Simulation summary

At the r2SCAN meta-GGA level, orthorhombic PtPdHgIn in Pmmm shows an E$_{form}$ of -0.3 eV per atom.
According to RPA@r2SCAN, tetragonal WIr$_4$ in I4/m has an E$_{form}$ of -0.2 eV per atom.